First-principles data

## Ge₄HfPt₄Zr₂ (space group #71), 8 GPa
DFT (PBEsol) results
remark: doubtful: the average over energy may be far from the value at the Fermi level itself, and can even change the other way
density of states within about 0.4 eV of the Fermi level: 0.335 states/eV per atom